rutile titanium dioxide | LAK | calculated width of the largest electronic gap close to E_F 2.357 eV | calculated HOMO-LUMO energy gap ΔE_HL 2.357 eV; vs measured: band gap 3.0 eV (rutile, bulk)
hexagonal InGaO₃, zinc on the indium site, on 1 of 6 sublattice sites | DFT (LDA) | energy of substitution 2.62 eV
Ge1 N2 O1 Si1(100) (P2₁), 19.3 Å thick film | DFT-PBE | IP 6.79 eV
Hf2 Se3 Te1 (P3m1), neutral missing selenium atom (site 3 of 3), 24-atom host supercell | PBE+D3(BJ) | average outward breathing displacement of the defect's nearest neighbours 0.028 Å | largest host-atom relaxation distance 0.030 Å
δ-tungsten mononitride (P-6m2) | DFT-PBE | calculated band gap 0.00 eV
Hf1 N3 Nb1 Zr1(11-20) (P3m1), 4.8 Å thick film | DFT (r2SCAN) (remark: doubtful: it includes the strain energy of another functional's geometry) | γ_surf 2.71 J m⁻²
platinum digermanide (PtGe₂) (Pnnm), (010) face, 15.5 Å thick film | DFT (r2SCAN) | work function Φ 4.65 eV
Ag1 Mg1 Y1 (P31m), neutral silver on the yttrium site, 27-atom host supercell | vdW-DF-C09 | density of states within about 0.4 eV of the Fermi energy 0.800 states/eV per atom